[HSE06 on r2SCAN geometries] Ge (Fd-3m), substitutional Ni on the Ge site at the 90° Shockley partial dislocation, Burgers vector 1/6⟨112⟩, line along ⟨110⟩, glide plane (111), core structure: glide set, with the double-period reconstruction, one defect per 16.1 Å of line (remark: the same calculation in r2SCAN missed its lab check in Si; an electronic state is unsure): dislocation binding energy for a Fermi level 0.04 eV above the valence band maximum, positive if attractive = 0.95 eV, dislocation binding energy for a Fermi level 0.61 eV above the valence band maximum, positive if attractive = 1.08 eV
[r2SCAN + T-matrix and Boltzmann transport] C (Fd-3m), interstitial Na, charge +1, no free-carrier scattering, 1e20 defects/cm³ (remark: this method missed its lab check on dopants that give free carriers): defect contribution to the mean phonon scattering rate at 4 THz = 1.2 ns⁻¹, defect contribution to the mean phonon scattering rate at 6 THz = 8.5 ns⁻¹, defect contribution to the mean phonon scattering rate at 8 THz = 45 ns⁻¹, defect contribution to the mean phonon scattering rate at 12 THz = 390 ns⁻¹, defect contribution to the mean phonon scattering rate at 16 THz = 160 ns⁻¹, defect contribution to the mean phonon scattering rate at 24 THz = 250 ns⁻¹